Simulation summary

SiH$_3$(NiPr$_2$) on clean Si(100)-p(2×2) with buckled dimers, coverage 0.85 per nm², reacted: split into SiC6H16N (on Si) and H (on Si), 1 Si-H bond opened | rev-vdW-DF2//r2SCAN+rVV10 (remark: the same calculation in r2SCAN+rVV10 missed its lab check; other products may be lower) | reactive chemisorption energy, gas-phase reference (negative = exothermic): -2.36 eV